With DFT (r2SCAN), we obtain for amorphous W65Si35 (remark: a learned potential made the glass) a tensile modulus of 206.040 GPa. Calculations on Gd2W3O12 (Pbcn) with DFT (r2SCAN) yield an rms vibrational amplitude of O in the a direction at 298 K of 0.189 Å, a square root of the b-axis mean-square displacement of O at 298 K of 0.191 Å and an O c-axis RMS displacement at 298 K of 0.186 Å. Calculations on the Mössbauer signal from 189Os nuclei in MnOsSb2O6 (P21/c) with DFT (r2SCAN) yield a nuclear quadrupole coupling constant of osmium of -10.83 mm/s, a principal component of the electric field gradient at the osmium site of -15.2 ×10²¹ V/m² and a quadrupole asymmetry parameter for osmium of 0.94. With DFT (r2SCAN), we obtain for Sr2PbPuO6 (P21/c) a magnitude of ms(Pu) with SOC of 0.03 μB. With DFT (r2SCAN), we obtain for TaNbAu (P21/m) a quadrupole asymmetry parameter for niobium of 0.10. With hybrid DFT (HSE06), we obtain for C replacing P (C(P)) in Na4HgP2 (R-3m) a (0/+1) charge transition level above the VBM of 0.41 eV, a donor ionization energy (0/+1) of 1.17 eV, an acceptor ionization energy (−1/0) of 1.09 eV and a (−1/0) charge transition level below the CBM of 0.49 eV. With r²SCAN+rVV10, we obtain for an orthorhombic perovskite BaTiO3(100)/LiH(100) junction an interface dipole potential of 0.39 eV. With HSE06 + SOC, we obtain for LaCuMg2S4 (Cmcm) a Seebeck coefficient at zero doping and 900 K with 1/τ(E) ∝ DOS(E) of -1037 μV K⁻¹.